Calculated properties

[optB88-vdW//rev-vdW-DF2] CHCHCHCHCHO* → CHCHCHCCHO* + H* on Ir(111) (remark: not checked against measurements): reaction energy with each species adsorbed separately = -0.19 eV
[optB88-vdW//r²SCAN+rVV10] bare Ru(0001), reaction [CHO2]* + Hf(NMe2)4 → NMe2* + [CHO2]Hf(NMe2)3* (Hf(NMe2)4 = tetrakis(dimethylamido)hafnium) at a full inhibitor layer of HCOOH (bound by HCOOH → CHO2* + ½ H2; 7.6 per nm²), less one molecule per cell,, 1.57 nm² cell (remark: not checked against measurements): adsorbed-product state energy with respect to the isolated reactants = -0.93 eV
[RPBE//rev-vdW-DF2] Mo(C₂H₅)F₄* → Mo(C₂H₄)F₄* + H* on Mo(110) (remark: this method puts whole depositions too far uphill): reaction energy with each species adsorbed separately = -0.66 eV
[rev-vdW-DF2//r²SCAN+rVV10] amorphous SiO2 with 4.1 OH per nm², reaction O-H* + Ru(tmm)(CO)3 → O-Ru(CO)3(tmm·H)* (Ru(tmm)(CO)3 = tricarbonyl(trimethylenemethane)ruthenium) at a full inhibitor layer of (3-aminopropyl)triethoxysilane (bound by APTES + H* → SiC7H18NO2* + C2H6O; 1.4 per nm²), less one molecule per cell,, 1.45 nm² cell (remark: not checked against measurements; one patch of a glass that a learned potential made; the slab has a lower form): adsorbed-product state energy with respect to the isolated reactants = -0.67 eV
[RPBE//rev-vdW-DF2] CF₂O* → CF₂* + O* on W(110) (remark: not checked against measurements): reaction energy with each species adsorbed separately = -1.12 eV